Simulation summary

| compound | case | method | remark | solution energy (taking up rock-salt BaO and giving off rutile TiO2) [eV per Ba] | ΔE_vac(doped) − ΔE_vac(undoped) with ΔE_vac taken as dopant-side face minus far face [eV] |
|---|---|---|---|---|---|
| a free-standing (101) film of 6 cation layers cut from anatase (I41/amd) TiO2 | 2×1 cell, bare, doped with 1 Ba for Ti and 1 O vacancy per 39 Å² cell, dopants in the second cation layer | LDA on r2SCAN+rVV10 geometries | not checked against measurements | 0.443 | 0.27 |